| crystal | symmetry | system | method | remark | result |
|---|---|---|---|---|---|
| palmierite (potassium lead sulfate) | - | Bi_Pb, in the growth that favours it most | r2SCAN with HSE06 band edges | further charges may be stable | E_f(q = +1, EF = E_VBM) -2.68 eV; E_f(q = 0, EF = E_VBM) 1.49 eV; E_f(q = -1, EF = E_VBM) 6.19 eV |
| LaNi2In | Pmma, No. 51 | V_Ni⁰, site 2e at 0.25 0 0.89, Ni-rich | DFT (r2SCAN) | - | defect formation energy without geometry optimisation 0.88 eV; net moment change 0.0 μB |
| CsMnAs | P4/nmm, No. 129 | - | r2SCAN+rVV10 | - | volume per atom 28 Å³/atom |
| tetragonal tin monoxide | - | O_i, in the growth that favours it most | r2SCAN+rVV10 with HSE06 band edges | further charges may be stable | defect formation energy with EF halfway between the VBM and CBM 1.17 eV |
| neodymium gallium borate | R32, No. 155 | Nd_Ga | r2SCAN with HSE06 band edges | - | 300 K emission peak width (FWHM) for capture of a CBM electron by the +1 charge state 0.86 eV |
| LiGaGe | P6_3mc, No. 186 | (10-10) surface, top layer a half layer of Li, then GaGe | DFT (r2SCAN) | - | E_surf 0.8 J m⁻² |
| ZrFe6Ge6 | P6/mmm, No. 191 | (10-10) surface, top layer 2 Ge, then 4 Fe | DFT (r2SCAN) | - | electron work function 4.6 eV |
| β-gadolinium molybdate | P-42_1m, No. 113 | (101) surface, top layer O, then O and O | DFT (r2SCAN) | - | vertical relaxation of surface oxygen (negative towards the centre of the slab) -0.37 Å |